monoclinic Ga₂S₃
functional: r²SCAN
mean electron mass: 0.31 electron masses

Cd₂SnGeP₄ [No. 82]
functional: r2SCAN, without spin-orbit coupling, over all directions
mean electron mass: 0.10 electron masses

AgZnGaSe3 [Cm]
functional: HSE06 with spin-orbit coupling where it matters, over all directions
mean electron mass: 0.13 electron masses

InS [Pnnm]
functional: r2SCAN, without spin-orbit coupling, over all directions
mean electron mass: 0.39 electron masses
expt.: electron mass 0.4 m_e (orthorhombic)